First-principles data

## InAlSb2 (P-4m2), neutral In vacancy, 32-atom cell
PBEsol results
calculated maximum gap around the Fermi energy: 0.254 eV
calculated highest occupied to lowest unoccupied eigenvalue gap: 0.000 eV

## ordered Mg0.5Zn0.5O (Pmc21, no. 26)
PBE+D3 results
calculated maximum gap around the Fermi energy: 2.100 eV
calculated highest occupied to lowest unoccupied eigenvalue gap: 2.100 eV
observed: Mg0.5Zn0.5O (alloy): band gap = 4.5 eV (film, metastable solid solution)

## MgCd2Hg3S6 (Cm, no. 8)
HSE06 results
calculated maximum gap around the Fermi energy: 1.359 eV
calculated highest occupied to lowest unoccupied eigenvalue gap: 1.359 eV

## Ge3C5 (P-43m, no. 215)
r2SCAN results
calculated maximum gap around the Fermi energy: 1.327 eV
calculated highest occupied to lowest unoccupied eigenvalue gap: 1.327 eV

## Si (P-1, no. 2), substitutional C impurity (site 4 of 4), 1-in-32 replacement
HSE06@PBE results
calculated maximum gap around the Fermi energy: 0.847 eV
calculated highest occupied to lowest unoccupied eigenvalue gap: 0.847 eV
observed: undoped Si (diamond, Fd-3m): band gap = 1.11 eV (298 K)

## KRbAgAlF6 (F-43m, no. 216), neutral K vacancy defect, 40-atom host supercell
r2SCAN results
calculated maximum gap around the Fermi energy: 4.211 eV
calculated highest occupied to lowest unoccupied eigenvalue gap: 0.000 eV

## Ba2BiSbO4Cl2 (Amm2, no. 38), neutral Cl vacancy defect (21-fold site), 30-atom host supercell
PBEsol+D3 results
remark: doubtful: the moment doesn't fit the electron count, so bands are partly filled on this k-mesh
calculated maximum gap around the Fermi energy: 2.575 eV
calculated highest occupied to lowest unoccupied eigenvalue gap: 0.000 eV

## rhombohedral GaF3, S on the F site, with 16.7% sulfur
HSE06@PBE results
remark: doubtful
calculated maximum gap around the Fermi energy: 2.208 eV
observed: undoped GaF3 (R-3c): band gap = 9.8 eV

## BiSbTe3, 2D form
LDA results
calculated maximum gap around the Fermi energy: 0.651 eV
calculated highest occupied to lowest unoccupied eigenvalue gap: 0.651 eV

## GeS, 2D form
r2SCAN results
calculated maximum gap around the Fermi energy: 2.057 eV
calculated highest occupied to lowest unoccupied eigenvalue gap: 2.057 eV

## In2GaP3 (Imm2), neutral Ga-on-P antisite (next to 2 Ga and 2 In), 30-atom cell
optB88-vdW results
calculated maximum gap around the Fermi energy: 0.394 eV
calculated highest occupied to lowest unoccupied eigenvalue gap: 0.000 eV

## B2SbAs (P-4m2), neutral As vacancy, 32-atom cell
HSE06 results
remark: doubtful
calculated maximum gap around the Fermi energy: 0.319 eV
net spin magnetic moment per cell: 1 Bohr magnetons

## ordered BiSbS1.5Te1.5 (Cm, no. 8), neutral Te on the Sb site (site 1 of 2), 30-atom host supercell
PBE+D3(BJ) results
calculated maximum gap around the Fermi energy: 0.354 eV
calculated highest occupied to lowest unoccupied eigenvalue gap: 0.000 eV

## ordered ZnSe0.5Te0.5 (Pm, no. 6), I on the Te site (site 1 of 3), 1-in-6 replacement
PBE+D4 results
calculated maximum gap around the Fermi energy: 0.928 eV
calculated highest occupied to lowest unoccupied eigenvalue gap: 0.000 eV
observed: undoped ZnSe0.5Te0.5 (alloy, F-43m): band gap = 2.3 eV

## ordered Hf0.5Ti0.5O2 (P21212, no. 18), F on the O site (next to 2 Hf and 1 Ti), with 6.25% fluorine
PBEsol results
calculated maximum gap around the Fermi energy: 2.918 eV
calculated highest occupied to lowest unoccupied eigenvalue gap: 0.000 eV
observed: Hf0.5Ti0.5O2 (orthorhombic, Pbcn): optical gap = 3.42 eV (nanostructure, nanocrystalline sputtered film, allowed indirect transition, optical transmission)

## Pb4S2SeTe (R3m), neutral Pb vacancy (next to 6 S), 32-atom cell
PBE results
calculated maximum gap around the Fermi energy: 0.638 eV
calculated highest occupied to lowest unoccupied eigenvalue gap: 0.000 eV